Compound & Space group & Case & Theory & Remark & Result \\
\hline
rutile tin(IV) oxide & P4_2/mnm & In–F complex (In(Sn)–F(O)), charge +1, spin 1/2, about Cs symmetry, nucleus: F with 2 Sn at 2.16 to 2.17 Å and 1 In at 2.32 Å, part of the defect, 3.33 Å from the atom with the most spin & PBEsol on HSE06 geometries & in a test radical the isotropic part was over 25% off the all-electron value & isotropic part of the fluorine-19 hyperfine coupling -4.02 MHz; anisotropic ¹⁹F hyperfine constant b (A∥ = a + 2b) -0.05 MHz \\
amorphous multicomponent oxide with In, Ga and Zn cations in a mole ratio of 1:2:1 & - & Ga atom (bonded to 4 O; 2.97 Å from the defect) at an O vacancy holding two H (charge +2; as one H on metal and a hydroxyl; the missing O was bonded to 1 In, 1 Ga and 1 Zn; nearest metals Zn at 1.9 Å, Ga at 2.1 Å, In at 2.9 Å, Ga at 3.3 Å and Ga at 3.3 Å) & HSE06 on r²SCAN geometries & such values missed their lab check; a learned potential made the glass & C_Q(⁷¹Ga) 11.5 MHz \\
reaction Ru(CO)4* → Ru(CO)3* + CO* on Ru/Si-terminated CsCl-type RuSi(110) precovered with 16.5 Ru per nm² & - & 0.97 nm² cell & rev-vdW-DF2 & this method missed its lab check on clean surfaces' barriers; the program warned about an electronic state; the clean surface's value is doubtful & ΔE_TS relative to the clean surface (gas-phase reference for both) -2.38 eV \\
α-cristobalite SiO2(101) with 4.9 F per nm² & - & etch step (*O)3SiF + HF(g) + NH3(g) → (*O)2SiF2 + *OH + NH3(g) (HF breaking the Si-O back bond, with NH3 as the proton's relay), 1.63 nm² cell & RPBE//r²SCAN+rVV10 & not checked against measurements & co-adsorption energy of the two reactant molecules (negative if bound) -0.50 eV; reaction energy from separated reactants to separated products -0.03 eV; relative energy of the adsorbed product state (separated reactants = 0) 0.13 eV; desorption energy of the gas-phase product -0.16 eV \\
Cl_i defect in amorphous In-Ga oxide, cation ratio In:Ga = 3:1 & - & at a site where it rests at charge -1 as a chloride ion, with Cl bonded to In at 2.56 Å, In at 2.60 Å, Fermi level at the conduction band minimum, against ½Cl2 & hybrid DFT (HSE06) & a learned potential made the glass; not checked against measurements; one site in one model & formation energy at charge -1 0.02 eV \\
aqueous scission of the gallium–nitrogen bond in Ga(OH)2(H2O)-NHGa(OH)2(H2O) (a molecular model for GaN) by HF in the presence of H3O⁺ & - & 3 further explicit waters, etchant at 1 mol/L, its parts already together, a path on which the metal first binds the new group & LC-ωPBE-D3(BJ)/SMD//B3LYP-D4 & this method missed its lab check; the change with temperature is unreliable; rough, as its top isn't a saddle; the metal has fewer neighbors than in many solids, so may react far more easily than its film; the metal may hold too few waters; ωB97M-V's barriers on metals are below measured ones; forms with a further bridge, which can be much lower, were left out & log10(k_Eyring/s⁻¹) per bond at 80 °C with 1 mol/L pre-associated etchant 3.0 \\
monoclinic ZrO2 & P21/c & Pd on Zr's site, net spin 1 μB at charge -3 and 0 μB at charge -4 & hybrid DFT (HSE06) & it has rearranged away from the named sites; a lower electronic state was found; one vibration describes it poorly; such values missed their lab check & Huang–Rhys factor in charge state -3, starting from the geometry of charge state -4 80; effective vibrational energy ħΩ of the charge -3 state along the -3/-4 configuration coordinate 20 meV; Huang–Rhys factor in charge state -4, starting from the geometry of charge state -3 70; effective vibrational energy ħΩ of the charge -4 state along the -3/-4 configuration coordinate 22 meV \\
HfO2 & Pca21 & Sc on Hf's site next to Si on Hf's site, charge 0, spin 1/2, about C1 symmetry, nucleus: O with 3 Hf at 2.01 to 2.22 Å, 2.77 Å from the atom with the most spin & hybrid DFT (HSE06) & a lower, rearranged state exists; the electron may be partly the host's own & a_iso(¹⁷O) -6.77 MHz; anisotropic part b of the ¹⁷O hyperfine interaction (A∥ = a_iso + 2b) -5.58 MHz; ¹⁷O quadrupole coupling constant 1.82 MHz; η_EFG 0.41; Voronoi spin population of the atom 0.030 electrons; s-projected spin magnetization within the atom's PAW sphere 0.001 electrons \\